Task: estimate the HISS result for rhombohedral Co3RhTe4Br4 (space group R3m).
Answer: average electron effective mass 0.53 m_e

Q: What does GGA-PBEsol give for tetragonal TiIr8 (110) (space group I4/mmm) (film 11.5 angstroms in thickness)?
A: The specific surface energy is 3.14 J/m2.

Q: What does LDA give for the neutral yttrium self-interstitial in trigonal MgY2S3 (space group P-3m1) (24-atom host supercell)?
A: The DOS within ~0.4 eV of EF is 0.396 states/eV per atom.

Q: What does PBEsol+DMFT give for the (001) surface of CrCo4 (space group I4/m) (5.2 Å film)?
A: The maximum long-time d-shell magnetic moment in the paramagnetic phase is 3.625 Bohr magnetons and the largest instantaneous d-shell magnetic moment is 3.875 Bohr magnetons.

Q: What does DD-r²SCANH give for BaCaC2O6 (space group P21/m)?
A: The computed maximum bandgap in the neighbourhood of the Fermi energy is 8.988 eV and the computed energy of the lowest unoccupied state relative to the highest occupied state is 8.988 eV.

Task: estimate the rev-vdW-DF2 result for a thin (110)-oriented layer of AgCu3 (thickness ≈ 8 Å, indexed as {100} in the underlying cubic cell, Pt substituted for the outermost Ag).
Answer: work function 5.22 eV

Q: What does PET-OMat-S (machine-learned potential) give for neutral antisite copper on the tantalum sublattice in orthorhombic TaCuGaAl (space group Pmmm) (vs. pure elements, 32 atoms/cell)?
A: The energy of formation is 1.11 eV.

Q: What does LDA give for hexagonal Mn3Al9Si (space group P63/mmc) (remark: doubtful: the moment doesn't fit the electron count, so bands are partly filled on this k-mesh)?
A: The maximum local spin moment is 0.884 Bohr magnetons.

Q: What does r²SCAN+D3(BJ) give for Sb substituting for Se (next to 2 Bi, 1 La and 3 Li) in Li2LaBiSe4 (space group P2/m) (1 in 16)?
A: The ΔE_sub is 2.44 eV.

Task: estimate the PET-OMAD-S (machine-learned potential) result for rhombohedral Hf2CSe (space group R3m).
Answer: formation enthalpy -1.22 eV per atom

Q: What does optB88-vdW give for a thin (11-20)-oriented layer of Ga4AlN2P3 (thickness ≈ 7 Å, indices referred to the ordered cell)?
A: The CBM depth below vacuum is 4.44 eV.

Task: estimate the HSE result for neutral boron in an interstitial position in tetragonal WPt6Ni (space group P4/mmm) (32-atom host supercell).
Answer: DOS within ~0.4 eV of EF 0.369 states/eV per atom, spin polarization ratio near the Fermi energy -10.65 %, total spin magnetic moment of the cell 4.141 Bohr magnetons and maximum local spin moment 0.992 Bohr magnetons